| compound | space group | case | method | remark | result |
|---|---|---|---|---|---|
| rhombohedral Sc4Se3Te3 | R-3m | (0001) in-plane biaxial strain of +1.5%, no out-of-plane cell relaxation | SevenNet-0+D3(BJ) (machine-learned potential) | - | E_strain 2.979 meV/atom; mean in-plane stress (negative in compression) 1.224 GPa |
| monoclinic C6H14N4O6 | P2_1/c | ε_biax = +4.5% in the (100) plane | r2SCAN+D3(BJ) | - | E_strain 2.180 meV/atom; mean in-plane stress (negative in compression) 0.884 GPa |
| cubic AlNi2Ti | Fm-3m | ε_biax = +0.8% in the (001) plane | MEAM (force field) | - | E_strain 0.277 meV/atom; mean in-plane stress (negative in compression) 0.421 GPa |
| beta-SnS | Cmcm | ε_biax = -1% in the (010) plane | DFT-PBEsol | - | E_strain 2.082 meV/atom; mean in-plane stress (negative in compression) -1.366 GPa |
| tetragonal AlFe3Ti2 | P4/mmm | +3% strain applied along the [001] axis | EAM (force field) | - | E_strain 1.188 meV/atom; uniaxial stress (+ tensile, − compressive) 0.805 GPa |
| orthorhombic Al2In3P3Sb2 | Imm2 | +0.5% strain applied along the [100] axis | MACE-MPA-0 (machine-learned potential) | - | E_strain 0.155 meV/atom; uniaxial stress (+ tensile, − compressive) 0.360 GPa |
| orthorhombic AlGa3In2As6 | C222 | ε_biax = -1.5% in the (001) plane | DFT (r2SCAN) | - | E_strain 3.838 meV/atom; mean in-plane stress (negative in compression) -1.670 GPa |
| In2GaAlSb2As2 | Cm | -1.6% uniaxial strain along [001] | DFT-PBEsol | - | E_strain 1.683 meV/atom; uniaxial stress (+ tensile, − compressive) -1.135 GPa |
| rhombohedral Al3In5P4Sb4 | R3m | ε_biax = -0.8% in the (0001) plane | DFT (r2SCAN) | - | E_strain 1.406 meV/atom; mean in-plane stress (negative in compression) -1.009 GPa |
| tetragonal Al3Cu2Pd | P4/mmm | (001) in-plane biaxial strain of +1.6%, no out-of-plane cell relaxation | EAM (force field) | doubtful: it relaxed to a cell whose proportions differ from the given one's by over 8% | E_strain 4.642 meV/atom; mean in-plane stress (negative in compression) 3.024 GPa |
| tetragonal Cu3Ni4 | I4/mmm | ε_biax = +0.75% in the (001) plane | EAM (force field) | - | E_strain 0.632 meV/atom; mean in-plane stress (negative in compression) 1.140 GPa |
| fergusonite NbYO4 | - | sheared by +3.38% between the [100] and [010] axes | PET-MAD-S 1.6 (machine-learned potential) | - | E_strain 2.501 meV/atom; tangential stress 1.893 GPa |
| WMoO6 | - | sheet, +1.6% biaxial strain in its plane | PET-OMat-S (machine-learned potential) | - | E_strain 6.583 meV/atom; average in-plane stress σ2D (+ tensile, − compressive) 3.523 N/m |
| monoclinic Al5Cu2AgNi2 | C2/m | ε_biax = -1.2% in the (010) plane | DFT-PBEsol | doubtful | E_strain 3.306 meV/atom |
| CrFe5Al2 | I4/mmm | +1.2% uniaxial strain along [001] | PET-OMat-S (machine-learned potential) | - | E_strain 0.803 meV/atom; uniaxial stress (+ tensile, − compressive) 1.788 GPa |
| monoclinic GaAl2In3N5As | Cm | -0.5% strain applied along the [010] axis | MACE-MPA-0 (machine-learned potential) | - | E_strain 0.140 meV/atom; uniaxial stress (+ tensile, − compressive) -0.608 GPa |
| rhombohedral Zn4NaAs3 | R-3m | +0.8% strain applied along the [11-20] axis | DFT (r2SCAN) | - | E_strain 0.375 meV/atom; uniaxial stress (+ tensile, − compressive) 0.848 GPa |
| monoclinic Cd2Ag4SiGeS8 | Pm | ε_biax = +1% in the (001) plane | SevenNet-0 (machine-learned potential) | - | E_strain 0.804 meV/atom; mean in-plane stress (negative in compression) 0.562 GPa |
| anatase TiO2 | - | ε_biax = -1% in the (001) plane | GFN1-xTB (tight binding) | - | E_strain 1.380 meV/atom; mean in-plane stress (negative in compression) -2.167 GPa |
| trigonal VTiZrN3 | P3m1 | ε_biax = -4.5% in the (11-20) plane | PET-OMat-S (machine-learned potential) | - | E_strain 62.20 meV/atom; mean in-plane stress (negative in compression) -23.32 GPa |
| monoclinic Mn2BeMgTe4 | Cm | +4.5% axial strain along [010] at fixed cross-section | SevenNet-l3i5 (machine-learned potential) | doubtful | E_strain 10.12 meV/atom; uniaxial stress (+ tensile, − compressive) 2.313 GPa |
| 2H-AlCuO2 | P6_3/mmc | +0.8% strain applied along the [11-20] axis | PET-OMat-S (machine-learned potential) | - | E_strain 0.494 meV/atom; uniaxial stress (+ tensile, − compressive) 1.939 GPa |
| orthorhombic Sc4Sb3Se | Cmmm | ε_biax = +0.5% in the (001) plane | PET-OMAD-S (machine-learned potential) | - | E_strain 0.478 meV/atom; mean in-plane stress (negative in compression) 0.656 GPa |
| L12 TiCo3 | Pm-3m | +2.4% uniaxial strain along [111] | EAM (force field) | - | E_strain 5.022 meV/atom; uniaxial stress (+ tensile, − compressive) 5.301 GPa |